First-principles data

When Cd5Hg3Zr (space group P31m, #157) is calculated with r2SCAN+rVV10, the ΔHf is 0.01 eV/atom. We ran r²SCAN on Th2SiN4 (space group P21/m, #11) and found that its ΔHf is -1.61 eV/atom. When Mg2Li2Te3 (space group R-3m, #166) is calculated with r2SCAN+rVV10, the ΔHf is -1.03 eV/atom. Experiment gives Mg2Hg (phase not stated) a formation enthalpy of -79.9 kJ/mol (298 K, Knudsen effusion mass spectrometry). When Mg2Hg (space group Pnma) is calculated with r²SCAN, the ΔHf is -0.23 eV/atom. We ran r²SCAN on Lu3SiC (space group Pm-3m, #221) and found that its ΔHf is -0.60 eV/atom. When Pd3Mg2Li3Ge3 (space group P3m1, #156) is calculated with r²SCAN, the ΔHf is -0.53 eV/atom. When ScAl2CON (space group R-3m) is calculated with r²SCAN, the ΔHf is -1.81 eV/atom. When Pd2LaSi2 (space group I4/mmm, #139) is calculated with r²SCAN, the ΔHf is -0.94 eV/atom. We ran r²SCAN on KBC7 (space group P-6m2) and found that its ΔHf is -0.13 eV/atom. We ran r2SCAN+rVV10 on Sn4Zn2As5 (space group P-3m1, #164) and found that its ΔHf is -0.10 eV/atom. Measurements on HgO (P3121) find a formation enthalpy of -89.54 kJ/mol (red hexagonal). When cinnabar-type HgO is calculated with rev-vdW-DF2, the ΔHf is -0.39 eV/atom. We ran r²SCAN on ZrB (space group Cmcm, #63) and found that its ΔHf is -0.73 eV/atom. When NiF3 (space group C2/c, #15) is calculated with r2SCAN+U, the ΔHf is -1.83 eV/atom. We ran r²SCAN on Ca3N (space group C2/m, #12) and found that its ΔHf is -0.66 eV/atom. When GaSrGeH (space group P3m1, #156) is calculated with r²SCAN, the ΔHf is -0.59 eV/atom. When AlLi2Ge3 (space group P-4m2, #115) is calculated with r²SCAN, the ΔHf is -0.15 eV/atom. We ran r2SCAN+rVV10 on LaAcCrS4 (space group I4mm) and found that its ΔHf is -2.03 eV/atom. When CuV2Si2 (space group Immm, #71) is calculated with r²SCAN, the ΔHf is -0.34 eV/atom. When K2(IO3)(NO3) (space group R3) is calculated with r²SCAN, the ΔHf is -0.97 eV/atom. We ran r2SCAN+rVV10 on Bi6NiBr (space group Cm, #8) and found that its ΔHf is -0.09 eV/atom. We ran r²SCAN on Li2ZnMo2N4 (space group P3m1) and found that its ΔHf is -0.61 eV/atom. When AuCuBr4 (space group P42/m, #84) is calculated with r2SCAN+rVV10, the ΔHf is -0.26 eV/atom. We ran r²SCAN on Li2GeSe3 (space group Cmc21, #36) and found that its ΔHf is -0.90 eV/atom. We ran r2SCANh on IrTlNa2F6 (space group R3, #146) and found that its ΔHf is -2.28 eV/atom.